Sr5Si2Se [P4/mmm, No. 123], neutral Se on the Si site, 32-atom simulation cell; PBEsol; average nearest-neighbor outward relaxation at the defect site: 0.088 Å; maximum host-atom displacement: 0.425 Å
CdZnSe2 [Pmc21], neutral Se vacancy (site 2 of 2), 32-atom cell; PBE; average nearest-neighbor outward relaxation at the defect site: -0.078 Å; maximum host-atom displacement: 0.727 Å
ordered TiSi0.625Ge0.375 [P2/m, No. 10], neutral Ge vacancy (site 1 of 2), 32-atom simulation cell; PBEsol; average nearest-neighbor outward relaxation at the defect site: -0.038 Å; maximum host-atom displacement: 0.146 Å
GaLiCs2F6 [P-3m1, No. 164], neutral F vacancy, 30-atom simulation cell; PBEsol; average nearest-neighbor outward relaxation at the defect site: 0.048 Å; maximum host-atom displacement: 0.294 Å
orthorhombic tridymite (SiO2) [C2221], neutral O vacancy (site 2 of 3), 36-atom cell; PBE; average nearest-neighbor outward relaxation at the defect site: -0.449 Å; maximum host-atom displacement: 0.882 Å
CuAl2 [Cmcm, No. 63], neutral Al vacancy (next to 6 Al and 6 Cu), 36-atom simulation cell; PBEsol; average nearest-neighbor outward relaxation at the defect site: -0.083 Å; maximum host-atom displacement: 0.625 Å
Remeika phase Sn13Co4La3, neutral Sn on the Co site, 40-atom simulation cell; PBEsol; average nearest-neighbor outward relaxation at the defect site: 0.267 Å; maximum host-atom displacement: 0.278 Å
Pt2Th [Fd-3m, No. 227], neutral Th on the Pt site, 24-atom simulation cell; r²SCAN; average nearest-neighbor outward relaxation at the defect site: 0.037 Å; maximum host-atom displacement: 0.179 Å
lithium aluminum disulfide (LiAlS2) [P3m1, No. 156], neutral S on the Li site, 36-atom simulation cell; PBEsol; average nearest-neighbor outward relaxation at the defect site: 0.112 Å; maximum host-atom displacement: 0.152 Å
Ag3Au [P-6m2, No. 187], neutral Ag vacancy (next to 9 Ag and 3 Au), 36-atom simulation cell; PBEsol; average nearest-neighbor outward relaxation at the defect site: -0.031 Å; maximum host-atom displacement: 0.041 Å
SnGe6Si [P3m1], neutral Sn vacancy, 32-atom cell; r²SCAN; average nearest-neighbor outward relaxation at the defect site: -0.314 Å; maximum host-atom displacement: 0.408 Å
Zn3Mg2S4Se [R3m, No. 160], neutral Zn vacancy (site 3 of 3), 40-atom simulation cell; PBEsol; average nearest-neighbor outward relaxation at the defect site: 0.002 Å; maximum host-atom displacement: 0.087 Å